r²SCAN+rVV10 run on double perovskite Cs2AgAsCl6 finished: computed Eg^dir = 2.57 eV
DFT-r2SCAN run on tetragonal Y-Ir-Pt-Ga compound Y2IrPt3Ga4 [P-4m2] finished: average Bader charge of Y = 1.86 e, average Bader charge of Ir = -1.05 e, average Bader charge of Pt = -1.49 e, average Bader charge of Ga = 0.45 e
DFT-r2SCAN run on tetragonal PdSbO4 [I4_1md] finished: mean Bader basin volume V_Bader of Pd = 12.2 Å³, mean Bader basin volume V_Bader of Sb = 9.2 Å³, mean Bader basin volume V_Bader of O = 12.0 Å³
r²SCAN+U run on Co3O2F4 [P21/c] finished: electron effective mass along the b axis = 8.6 m0, electron effective mass at 8° from the a axis = 22 m0
DFT-r2SCAN run on orthorhombic ZrNbP (zirconium niobium phosphide) [Pnma] finished: imaginary part of the interband dielectric function at 0.5 eV = 61, imaginary part of the interband dielectric function at 0.75 eV = 42, imaginary part of the interband dielectric function at 1 eV = 34, imaginary part of the interband dielectric function at 1.25 eV = 28, imaginary part of the interband dielectric function at 1.5 eV = 26, imaginary part of the interband dielectric function at 2 eV = 24
DFT-r2SCAN run on orthorhombic Pd-Pt-Bi compound Pd3PtBi2 [Immm] finished: worst-axis resistivity scaling figure of merit ρ0 × λ = 18.8 ×10⁻¹⁶ Ω m²
DFT-r2SCAN run on monoclinic Cu2MnSnTe2S2 [C2] finished: C46 = 0.2 GPa
DFT-r2SCAN run on tetragonal Nb-Mo-Rh compound Nb2MoRh [P4/mmm] finished: ε1 at 633 nm = -6.8, optical dielectric constant (imaginary part, 633 nm) = 49